Task: estimate the HSE06 result for Ta<sub>2</sub>Pt<sub>2</sub>GeSi in Pmc2<sub>1</sub>.
Answer: formation energy -0.72 eV per atom

Task: estimate the rev-vdW-DF2 result for CdB<sub>2</sub>C<sub>8</sub>N<sub>8</sub> in P-3m1.
Answer: shear modulus (Hill average) 6.41 GPa, Young's modulus (Hill average) 17.09 GPa, elastic constant C11 30.84 GPa, elastic constant C12 16.26 GPa and elastic constant C13 8.34 GPa